GGA-PBEsol predicts that TaMo2Cu6Al3 [Cmmm] has a density of states within about 0.4 eV of the Fermi level of 0.374 states/eV per atom, a shear modulus (Hill average) of 85.08 GPa, a Young's modulus (Hill average) of 220.1 GPa, a highest zone-centre vibration of the computed cell of 362.4 cm⁻¹, an energy of mixing from TaCu2Al and MoCu2Al in the P4/mmm structure of -16.34 meV/atom and a Poisson's ratio (Hill average) of 0.294. GGA-PBEsol predicts that BaSr₃Al₈ [P3m1, No. 156] (in the BaCa₃Al₈ lattice) has a density of states within about 0.4 eV of the Fermi level of 0.485 states/eV per atom.